First-principles data

Q: What does r2SCAN+rVV10 give for MgTeO4 [Pnc2, no. 30]?
A: The density is 5.50 g cm⁻³, the formation energy with respect to competing phases is 21 meV atom⁻¹ and the cohesive energy is 4.44 eV/atom.

Q: What does r2SCAN+rVV10 give for CsZnCl3 [P63/mmc, no. 194]?
A: The density is 3.81 g cm⁻³, the formation energy with respect to competing phases is -3 meV atom⁻¹ and the cohesive energy is 3.14 eV/atom.

Task: estimate the PBE result for LuPt [Cmcm].
Answer: density 14.46 g cm⁻³, formation energy with respect to competing phases 12 meV atom⁻¹, cohesive energy 6.11 eV/atom and DOS at the Fermi level 0.67 per eV per atom

Q: What does r2SCAN+rVV10 give for Pb6HBr13 [C2/m, no. 12]?
A: The density is 6.15 g cm⁻³ and the cohesive energy is 2.79 eV/atom.

Task: estimate the r2SCAN result for V3SiN [Cmcm, no. 63].
Answer: density 5.76 g cm⁻³, formation energy with respect to competing phases 31 meV atom⁻¹, cohesive energy 5.60 eV/atom and DOS at the Fermi level 0.54 per eV per atom

Task: estimate the r2SCAN+rVV10 result for WOSe2 [Cmme, no. 67].
Answer: density 6.56 g cm⁻³, formation energy with respect to competing phases 446 meV atom⁻¹ and cohesive energy 4.80 eV/atom

Task: estimate the PBE result for Ca3Ni5In [Imma, no. 74].
Answer: density 5.68 g cm⁻³, formation energy with respect to competing phases 33 meV atom⁻¹, cohesive energy 3.75 eV/atom and DOS at the Fermi level 0.51 per eV per atom

Q: What does r2SCAN give for PaTe [R-3m, no. 166]?
A: The density is 9.90 g cm⁻³, the formation energy with respect to competing phases is 52 meV atom⁻¹, the cohesive energy is 5.11 eV/atom and the DOS at the Fermi level is 0.99 per eV per atom.